Computed values

zincblende Ge0.5Si0.5, point defect Bi_Si, ordered cell, defect charge +1 by HSE06 (remark: from a small supercell, whose images affect the defect strongly) -> onsite force constant Φ_ii of the bismuth atom along any direction 11.9 eV/Å²
C (Fd-3m, #227), point defect Bi_C, q = +1 by HSE06 (remark: from a small supercell, whose images affect the defect strongly) -> onsite force constant Φ_ii of the bismuth atom along any direction 59.2 eV/Å²
Si, point defect Bi_Si, q = +1 by r2SCAN -> onsite force constant Φ_ii of the bismuth atom along any direction 12.2 eV/Å²
3C-SiC (F-43m, #216), point defect Bi_Si, q = +1 by PBEsol (remark: from a small supercell, whose images affect the defect strongly) -> onsite force constant Φ_ii of the bismuth atom along any direction 26.1 eV/Å²
Ge, point defect Bi_Ge, q = +1 by PBEsol (remark: the host's gap nearly or wholly closes in this functional) -> onsite force constant Φ_ii of the bismuth atom along any direction 10.0 eV/Å²